| formula | system | method | total spin population on the Ga atoms [electrons] | total spin population on the N atoms [electrons] |
|---|---|---|---|---|
| wurtzite GaN | point defect V_Ga, spin-3/2 defect with charge 0 in a roughly C_3v configuration | HSE | -0.06 | 3.06 |